formula & symmetry & case & functional & remark & energy of substitution [eV] \\
\hline
Al8Ti3W & Amm2 & Ti-site vanadium (site 2 of 3), 1 of 9 replaced & GGA-PBEsol & - & 0.8 \\
B2Mn & P6/mmm & point defect Mo_Mn, 1 of 8 replaced & GGA-PBEsol & doubtful & 0.5 \\
AlN4Sc3 & I4/mmm & point defect Sn_Sc (site 2 of 2), 1 of 12 replaced & PET-MAD-S 1.6+D3(BJ) (machine-learned potential) & - & 5.0 \\
α-Ta & - & point defect Zr_Ta, 1 of 32 replaced & PET-OMat-S (machine-learned potential) & - & 0.5 \\
AlAs4Ga2In & R3m & point defect Sb_As (next to 4 Ga), 1 of 16 replaced & PET-MAD-S 1.6+D3(BJ) (machine-learned potential) & - & 0.5 \\
Mg3S2Te & P3m1 & point defect Sb_Mg (next to 1 S and 3 Te), 1 of 12 replaced & r²SCAN & - & 3.9 \\
rock-salt NTi & - & point defect In_Ti, 1 of 16 replaced & MACE-MPA-0 (machine-learned potential) & - & 5.4 \\
Ge2Si3 & C2/m & point defect P_Ge (next to 4 Ge), 1 of 12 replaced & MACE-MPA-0 (machine-learned potential) & - & -0.2 \\
Mg2O4Pt & Imma & point defect Ag_Mg (4-fold site), 1 of 8 replaced & LDA & - & 6.1 \\
AlC2V & R3m & point defect Pb_Al, 1 of 7 replaced & revPBE & doubtful: it includes the strain energy of another functional's geometry & 3.4 \\
Ge3N8Si3 & P-6 & point defect S_N (next to 3 Si), 1 of 16 replaced & GGA-PBE & - & 4.3 \\
CdHgSeTe & R3m & Sb substituting for Se, 1 in 7 & LDA & doubtful: it includes the strain energy of another functional's geometry & 1.5 \\
CLi & Immm & point defect Mg_Li, -1% (001) epitaxial strain, dopant fraction 1/32 & SevenNet-0 (machine-learned potential) & - & -0.5 \\
CoCuLaSi2 & I-4m2 & point defect Mn_Co, 1 of 5 replaced & GGA-PBEsol & - & 0.5 \\
HfS4Sn & Imma & point defect Cr_Sn, 1 of 4 replaced & PET-OMat-S (machine-learned potential) & - & -0.4 \\
Li6CdZn & R-3m & Mn substituting for Li (next to 1 Cd, 10 Li and 3 Zn), 1 in 24 & PET-OMat-S (machine-learned potential) & - & 0.7 \\
O6PbSrTi2 & P4mm & point defect Bi_Sr, 1 of 4 replaced & GGA-PBE & - & 4.9 \\
Al2InN3 & P6_3mc & point defect O_N (next to 1 Al and 3 In), 1 of 18 replaced & GGA-PBE & doubtful: it includes the strain energy of another functional's geometry & -1.8 \\
orthorhombic B4Fe & - & point defect Mn_Fe, 1 of 8 replaced & MACE-MPA-0 (machine-learned potential) & - & -0.6 \\
AlCu2InO4 & P-1 & point defect Zn_Al, 1 of 4 replaced & GGA-PBE & - & 4.0 \\
Mo2SSe2Te & P3m1 & point defect Bi_Te, +1.6% (0001) epitaxial strain, dopant fraction 1/4 & PBE+D3(BJ) & - & 1.3 \\
InGa3O6 & R3 & Cd substituting for Ga (site 2 of 3), 1 in 12 & LDA & - & 4.1 \\
GeN4Si2 & Cc & point defect C_N (site 2 of 4), 1 of 16 replaced & GGA-PBE & doubtful & 2.7 \\
TaPO5 & C2/c & Sn substituting for P, 1 in 4 & GGA-PBE & doubtful: it includes the strain energy of another functional's geometry & 5.8 \\
HgSeTe2Zn2 & I-4m2 & point defect Li_Hg, 1 of 5 replaced & PBE+D3(BJ) & - & -1.0 \\
Si5Sn3 & Amm2 & point defect In_Sn (site 2 of 3), 1 of 12 replaced & GGA-PBE & doubtful: it includes the strain energy of another functional's geometry & 0.1 \\
rock-salt NZr & - & point defect C_N, 1 of 16 replaced & r²SCAN & - & 1.4 \\
Hg2SeTe & R3m & Cu substituting for Hg (next to 1 Se and 3 Te), 1 in 14 & GGA-PBEsol & - & 0.2 \\
Fe2As & P4/nmm & Ni substituting for Fe (12-fold site), 1 in 16 & SevenNet-l3i5 (machine-learned potential) & - & 0.1 \\
N5Ti3Zr2 & R-3m & point defect Ta_Zr, 1 of 8 replaced & PET-MAD-S 1.6 (machine-learned potential) & - & 1.7 \\
Ta4NbC5 & R-3m & Si substituting for C (site 2 of 3), 1 in 20 & MACE-MPA-0 (machine-learned potential) & - & 2.8 \\
Al2AsSb & P-4m2 & point defect Ge_As, 1 of 8 replaced & LDA & - & 1.5 \\